First-principles data

## reaction Ir(cod)(Cp)* → Ir(cyclo[CCH2CH2CHCHCH2CH2CH])(Cp)* + H* on Ir(211) precovered with 7.7 CO per nm², 1.82 nm² cell, cod: 1,5-cyclooctadiene
harmonic transition-state theory on rev-vdW-DF2 results
remark: this method missed its lab check on clean surfaces' barriers; may be too fast, as any rise to the separated fragments isn't counted
log10 of the forward rate constant in s⁻¹ (200 °C): 6.6
log10 of the forward rate constant in s⁻¹ (300 °C): 7.7
log10 of the forward rate constant in s⁻¹ (400 °C): 8.5

## gas-phase reaction GeCl₃OH + H₂O → GeCl₂(OH)₂ + HCl
ωB97X-D3(BJ) results
Ge-O distance (new bond in the first product): 1.74 Å
Ge-O Mayer bond order (new bond in the first product): 1.16
Hirshfeld charge on the Ge in the first product: 0.54 e
H-Cl distance (new bond in the second product): 1.28 Å
H-Cl Mayer bond order (new bond in the second product): 0.99

## (001)-oriented polar orthorhombic Hf₀.₅Zr₀.₅O₂ (space group Pca2_1) between short-circuited oxygen-terminated IrO₂(100) electrodes, 8 cation planes thick, ordered alloy, rutile IrO2 strained to fit the film, abrupt single-domain model, polarization counted from cubic fluorite, with 1/2 O added and 1/2 H added for each outermost cation at its top interface, polarized away from the top interface, at the interface that the polarization points away from
r²SCAN+rVV10 results
remark: not checked against measurements; the film reconstructed here
areal density of contacts from the film's H to the electrode's O: 1.3 per nm²
shortest length of contacts from the film's H to the electrode's O: 0.98 Å
mean length of contacts from the film's H to the electrode's O: 0.98 Å
areal density of contacts from the film's O to the electrode's O: 2.5 per nm²
shortest length of contacts from the film's O to the electrode's O: 1.43 Å
mean length of contacts from the film's O to the electrode's O: 1.46 Å

## H-covered Ge(001)-2×1, reaction H* + H* → H2(g) (recombinative desorption) at facing atoms of two dimer rows (Ge-H and Ge-H), 2.56 nm² cell
HSE06-D3(BJ)//r²SCAN+rVV10 results
remark: not checked against measurements
reaction energy (to the separated products): 1.74 eV
reaction energy (to the adsorbed products, before desorption): 1.66 eV
desorption energy of the gaseous product: 0.08 eV

## monoclinic HfO2 (P21/c), Mg on Hf's site next to S on O's site, in its lowest form at each charge
DFT-r2SCAN results
remark: its two charges lie on unlike sites or axes; not checked against measurements
transition level above valence band (0/-2): 1.77 eV
pressure coefficient of the transition level's height above the valence band (0/-2): -5 meV/GPa
pressure coefficient of the transition level's depth below the conduction band (0/-2): 10 meV/GPa

## gas-phase reaction GeCl₂(OCH₃)₂ + CH₃OH → GeCl(OCH₃)₃ + HCl
transition-state theory with Eckart tunneling on PBE0-D3(BJ)//ωB97X-D3(BJ) results
remark: the same calculation in ωB97M-V missed its lab check on rates
log10 of the rate constant in cm³ molecule⁻¹ s⁻¹ (100 °C, high-pressure limit): -22.5
log10 of the rate constant in cm³ molecule⁻¹ s⁻¹ (200 °C, high-pressure limit): -20.8
log10 of the rate constant in cm³ molecule⁻¹ s⁻¹ (300 °C, high-pressure limit): -19.7
log10 of the rate constant in cm³ molecule⁻¹ s⁻¹ (400 °C, high-pressure limit): -18.9

## carbon (Fd-3m, cubic), substitutional Ag atom (Ag(C)), net spin 1 μB at charge +2 and 2 μB at charge +1
DFT-HSE06 results
remark: the spin is unsure
transition level above valence band (+2/+1): 0.39 eV
transition level below conduction band (+2/+1): 4.90 eV

## amorphous SiO2 with 4.1 OH per nm², reaction O-H* + O-P(NMe2)2* → (O)2P(NMe2)* + HNMe2 (later ligand exchange; following O-H* + P(NMe2)3 → O-P(NMe2)2* + HNMe2; the grafted P is bonded to one O of the surface), 1.45 nm² cell
HSE06-D3(BJ)//r²SCAN+rVV10 with a CCSD(T) cluster correction results
remark: r2SCAN+rVV10 missed its lab check on barriers; a lower path may exist; one patch of a glass that a learned potential made
activation barrier: 1.39 eV
reverse barrier (from the adsorbed products): 1.84 eV

## ZnTe (F-43m), As on Te's site, charge -1
DFT-r2SCAN results
on-site force constant of As (in any direction): 10.7 eV/Å²

## (001)-oriented polar orthorhombic Hf₀.₅Zr₀.₅O₂ (space group Pca2_1) between short-circuited tantalum-terminated TaN(111) electrodes, 8 cation planes thick, ordered alloy, rock-salt TaN strained to fit the film, abrupt single-domain model, polarization counted from cubic fluorite, with 1 O removed for each outermost cation at its top interface, polarized away from the top interface, at the interface that the polarization points away from
r²SCAN+rVV10 results
remark: not checked against measurements
distance from the film's outermost cations to the electrode's first plane: 2.68 Å
buckling of the electrode's first plane: 0.14 Å
Bader charge of the nearer half of the electrode: -3.11 e/nm²

## β-Si₃N₄(0001) (NH₂: 6.0 nm⁻², NH: 6.0 nm⁻²), band of the N-H stretch of weakly hydrogen-bonded NH bonded to two Si (one mode per cell) at the reacting site after the step N-H* + SiHCl3 → N-SiHCl2* + HCl, 1.5 nm² cell
DFT-PBEsol results
remark: not checked against measurements; the product may have lower forms
infrared intensity (per cell, field normal to the surface): 19 km/mol

## breakdown of Mo(C₆H₆)(CO)₃* into Mo(C₆H₆)(CO)₂* and CO* on an Mo(110) surface carrying a preadsorbed H layer of 11.4 atoms per nm², 1.75 nm² cell
harmonic transition-state theory on r²SCAN+rVV10//rev-vdW-DF2 results
remark: the same calculation in rev-vdW-DF2 missed its lab check on clean surfaces' barriers; the barrier may be too high, as the path starts above the reactants' lowest state; only an estimate, as no saddle converged; may be too fast, as any rise to the separated fragments isn't counted
log10 of the forward rate constant in s⁻¹ (200 °C): 3.6
log10 of the forward rate constant in s⁻¹ (300 °C): 5.3
log10 of the forward rate constant in s⁻¹ (400 °C): 6.5
log10 of the reaction probability per collision from the gas (300 °C, if the layer doesn't block it): 0.0

## gaseous SiH2(OSiH3), name: dihydrido(siloxo)silicon
G0W0@ωB97X-D3(BJ)//ωB97X-D3(BJ) results
remark: not checked against measurements
binding energy of occupied level 13 (counted from the highest, with levels of like energy grouped): 31.1 eV

## the aqueous cleavage of the Si-H bond of Si(OH)-H on an edge of a ten-atom cage cut from silicon and capped with H, as on a (100) face (a cluster model of silicon) by water (helped by NH3), 3 further explicit waters, etchant at 1 mol/L, associative path
PBE0-D3(BJ)/SMD//B3LYP-D4 results
remark: this method missed its lab check
Gibbs energy of the reactant complex relative to the separated reactants (25 °C): 5.4 kJ/mol
Gibbs energy of the first transition state relative to the separated reactants (Si-O forms and H transfer, 25 °C): 41.8 kJ/mol
Gibbs energy of the first intermediate relative to the separated reactants (adduct, 25 °C): 35.7 kJ/mol
Gibbs energy of the second intermediate relative to the separated reactants (with the bond broken and a new group on the center, 25 °C): 45.5 kJ/mol
Gibbs energy of the third transition state relative to the separated reactants (H transfer, 25 °C): 44.7 kJ/mol
Gibbs energy of the product complex relative to the separated reactants (25 °C): -61.2 kJ/mol

## hydroxylated wurtzite ZnO(10-10), with 3.0 terminal OH, 3.0 bridging OH and 3.0 H2O per nm², etch step *Zn + *OH + HF(g) + HF(g) → *Zn-F + HF(g) + H2O(g) (HF turning OH into H2O, with a second HF as the proton's relay), 1.34 nm² cell
HSE06-D3(BJ)//r²SCAN+rVV10 results
remark: not checked against measurements
co-adsorption energy of both molecules before reaction (negative if bound): -1.00 eV
reaction energy (from the separated reactants to the separated products): -0.31 eV
reaction energy (from the separated reactants to the adsorbed products, before desorption): -1.61 eV
desorption energy of both gaseous products: 1.30 eV

## gas-phase dissociative ionization e⁻ + AsMe2(OSiMe3) → AsMe2 + OSiMe3⁺ (rearranged) + 2 e⁻
r²SCAN-D4//ωB97X-D3(BJ) results
remark: not checked against measurements
thermochemical threshold energy at 0 K: 9.68 eV

## amorphous In-Zn-O with In:Zn = 5:1, O atom (bonded to 4 In; to 3 In without the defect; 2.89 Å from the defect) at interstitial H (charge -1; as H on metal; nearest metals Zn at 1.8 Å, In at 2.0 Å, In at 3.3 Å, In at 3.3 Å and In at 3.4 Å)
LAK on r²SCAN geometries results
remark: such values missed their lab check; a learned potential made the glass; usually not the lowest form at this charge
quadrupole coupling C_Q of ¹⁷O: 2.88 MHz

## Sb-doped AlN (P63mc, 2.78% of N sites substituted, 1.3×10²¹ cm⁻³), periodic array of neutral dopants, at the undoped r2SCAN lattice, no spin-orbit coupling
DFT-r2SCAN results
remark: not checked against measurements
computed mean energy of the Sb p level in the gap (above the valence band edge): 1.72 eV
computed bottom of the Sb p level in the gap (above the valence band edge): 1.43 eV
computed top of the Sb p level in the gap (above the valence band edge): 2.09 eV
filling of the Sb p level in the gap: 100 %
share on Sb of the Sb p level in the gap: 50 %

## intermetallic Pt₂Al₃ (P-3m1, trigonal), freestanding 1.48-nm-thick (01-12)-oriented thin film, 21 atomic layers, 300 K, current along [2-1-10]
PBEsol + non-self-consistent spin-orbit coupling on rescaled r²SCAN geometries results
remark: not checked against measurements
ballistic conductance per width (Fermi level shifted by -0.2 eV): 9.67 G₀/nm
ballistic conductance per width (Fermi level shifted by -0.1 eV): 10.0 G₀/nm
ballistic conductance per width (Fermi level shifted by +0.1 eV): 7.82 G₀/nm
ballistic conductance per width (Fermi level shifted by +0.2 eV): 7.28 G₀/nm

## Pca2_1 Hf₀.₅Zr₀.₅O₂ (100) slab in vacuum (6 cation layers), polar axis c, Hf and Zr in alternate planes, 1×2 cell, bare, doped with 2 Nd for Hf and 1 O vacancy per 51 Å² cell, dopants in the second cation layer at the face with the lower vacuum level before doping
one-shot HSE06 on r²SCAN+rVV10 orbitals and geometries results
remark: not checked against measurements; the doped film is only metastable; the k-mesh can miss a band edge; 4f levels left out
ionisation energy (face with the higher vacuum level before doping): 8.36 eV
ionisation energy (face with the lower vacuum level before doping): 7.32 eV
electron affinity (face with the higher vacuum level before doping): 4.00 eV
electron affinity (face with the lower vacuum level before doping): 2.97 eV
computed band gap (counting any surface states): 4.35 eV

## one Ta atom on free-standing pristine monolayer h-BN, at 4% biaxial tension
rev-vdW-DF2 on r²SCAN+rVV10 geometries results
remark: the same calculation in r2SCAN+rVV10 missed its lab check
binding energy (at its deepest site, against the free atom, positive if bound): 0.99 eV
energy relative to the free atom (at the transition state for passing through): 1.83 eV

## tetragonal SrTiO₃(001) with SrO termination, initially bare, after uptake of 0.8 HF/nm², 1.21 nm² cell
r²SCAN+rVV10 results
mean Bader charge before the modification (surface O bonded to 1 H of the added atoms): -1.39 e
mean Bader charge after the modification (surface O bonded to 1 H of the added atoms): -1.41 e
mean length of the intact back bonds to Sr, Ti before the modification (surface O bonded to 1 H of the added atoms): 2.547 Å
mean length of the intact back bonds to Sr, Ti after the modification (surface O bonded to 1 H of the added atoms): 2.771 Å

## reaction CoCp(CO)2* → Co(cyclo[CCHCHCHCH])(CO)2* + H* on Co/Si-terminated CoSi(100) precovered with 15.4 H per nm², 1.56 nm² cell
optB88-vdW//rev-vdW-DF2 results
remark: the same calculation in rev-vdW-DF2 missed its lab check on clean surfaces' barriers; the barrier may be too high, as the path starts above the reactants' lowest state
activation barrier from the adsorbed reactant: 0.76 eV
energy of the transition state relative to the gas-phase reactant: -0.73 eV
energy of the transition state less that on the clean surface, both relative to the gas: 1.30 eV

## silicon dangling bond back-bonded to three carbon atoms near the interface of SiO₂ on the polar basal faces of 4H-SiC (model #3), 0.6 Å into the 4H-SiC from interface 1, the Si face, (0001), of 4H-SiC against SiO2, total charge 0, reaction: Si• + HCl → Si-Cl + H
DFT-HSE06 results
remark: one path at one site in one model; the released atom ends up bonded, not free; not checked against measurements
forward barrier: 0.57 eV
reverse barrier: 2.94 eV
reaction energy (final less initial state): -2.37 eV